Simulation summary

crystal & symmetry & case & functional & E$_{surf}$ [J m⁻²] \\
\hline
MgBa$_{2}$F$_{6}$(100) & #139 & 4.0 Å thick film & SevenNet-0 (machine-learned potential) & 0.35 \\